{"formula": "Ag3AuIn8", "sg": "P422", "xc": "r²SCAN", "energy of formation [eV per atom]": -0.09}
{"formula": "Fe2PdPtTe8", "sg": "C2/m", "xc": "r²SCAN", "remark": "doubtful: it includes the strain energy of another functional's geometry", "energy of formation [eV per atom]": -0.17}
{"formula": "Sn4Ge6S2TeSe7", "sg": "Pm", "xc": "r²SCAN", "remark": "doubtful: it includes the strain energy of another functional's geometry", "energy of formation [eV per atom]": -0.22}
{"formula": "SrNiSO2", "sg": "Cmcm", "xc": "r²SCAN", "energy of formation [eV per atom]": -1.53}
{"formula": "Gd2Ge2O7", "sg": "C2/m", "xc": "SevenNet-0 (machine-learned potential)", "energy of formation [eV per atom]": -2.61}
{"formula": "FeN2", "sg": "Pnnm", "xc": "rVV10", "remark": "doubtful: it includes the strain energy of another functional's geometry", "energy of formation [eV per atom]": 0.11}
{"formula": "Mg4Zn4S3O2SeTe2", "sg": "Pmm2", "xc": "GGA-PBEsol", "energy of formation [eV per atom]": -1.03}
{"formula": "YCuSe2", "sg": "P2/m", "xc": "r²SCAN", "energy of formation [eV per atom]": -1.44}
{"formula": "In2Sb3GaTe9", "sg": "Cm", "xc": "MACE-MPA-0 (machine-learned potential)", "remark": "doubtful: it includes the strain energy of another functional's geometry", "energy of formation [eV per atom]": -0.21}
{"formula": "KGeF2I", "sg": "P2_1/m", "xc": "LDA", "remark": "doubtful: it includes the strain energy of another functional's geometry", "energy of formation [eV per atom]": -2.08}
{"formula": "Na3BaSr2AsSb2", "sg": "Amm2", "xc": "r²SCAN", "energy of formation [eV per atom]": -1.04}
{"formula": "Zr8Fe3Pt", "sg": "C222", "xc": "r²SCAN", "remark": "doubtful: it includes the strain energy of another functional's geometry", "energy of formation [eV per atom]": -0.17}
{"formula": "NaLiBeGeSe4", "sg": "I-4", "xc": "HSE", "energy of formation [eV per atom]": -0.88}
{"formula": "KScSeTe", "sg": "R3m", "xc": "AM05", "remark": "doubtful: it includes the strain energy of another functional's geometry", "energy of formation [eV per atom]": -1.49}
{"formula": "Ba2ZnO3", "sg": "C2/c", "xc": "GGA-PBEsol", "energy of formation [eV per atom]": -2.33}
{"formula": "Ba2Pt6AlP", "sg": "R-3m", "xc": "GGA-PBEsol", "energy of formation [eV per atom]": -0.79}